EuBi2O4Cl [P4/mmm] was studied in r²SCAN, where its unsigned quadrupole coupling constant (QCC) of O equals 4.10 MHz, its highest zero-field quadrupole resonance frequency of the O nuclei equals 1.10 MHz, its electric field gradient Vzz at Cl equals 0.144 ×10²¹ V/m², its EFG asymmetry parameter η at the Cl site equals 0.01, its unsigned quadrupole coupling constant (QCC) of Cl equals 0.284 MHz and its highest zero-field quadrupole resonance frequency of the Cl nuclei equals 0.142 MHz.
Mn5Ru3 [Cmmm] was studied in r2SCAN + spin-orbit coupling, where its magnetocrystalline anisotropy K equals 1.57 MJ/m³, its magneto-crystalline anisotropy energy E_MCA equals 0.21 meV per magnetic atom, its anisotropy field Ba equals 11 T, its hardness parameter κ equals 3.87, its upper limit of the energy product equals 26 kJ/m³ and its spin magnetisation equals 0.36 T.
ZnBeSe2 [P3m1] was studied in r²SCAN, where its unsigned quadrupole coupling constant (QCC) of Be equals 0.070 MHz and its highest zero-field quadrupole resonance frequency of the Be nuclei equals 0.035 MHz.
CaSc4Sb5 [Immm] was studied in r2SCAN+rVV10, where its product of resistivity and electron mean free path along the least favourable axis equals 72.4 ×10⁻¹⁶ Ω m².